Computed values

formula	system	theory	remark	C_Q (e²qQ/h) of ⁶⁷Zn [MHz]	electric field gradient asymmetry parameter
gallium zinc oxide (amorphous, 1 Ga per 5 Zn)	Zn atom (bonded to 4 O; 3.85 Å from the defect) at an O vacancy (charge +2; the missing O was bonded to 1 Ga and 2 Zn; nearest metals Ga at 2.4 Å, Zn at 2.7 Å, Zn at 2.7 Å, Zn at 2.7 Å and Zn at 2.8 Å)	DFT-r2SCAN	such values missed their lab check; a learned potential made the glass	-16.6	0.72